A neutral vacant magnesium site (next to 12 Mg) in tetragonal Mg7Sc (space group I4/mmm, #139) (72-atom cell) was studied in TASK, where its density of states within about 0.4 eV of the Fermi energy equals 0.460 states/eV per atom.

rhombohedral Pd2CuSn4 (space group R-3m, #166) was studied in PET-OMAD-S (machine-learned potential), where its K0 equals 92 GPa.